| Formula | Symmetry | Method | Result |
|---|---|---|---|
| (11$\bar{2}$0) As$_{2}$Te$_{3}$ surface | R3c | r2SCAN+rVV10 | surface energy γ 0.45 J m-2 |
| Cu$_{3}$FeGaRh$_{3}$O$_{9}$ | P3m1 | r2SCAN+U | heat of formation -1.16 eV/atom |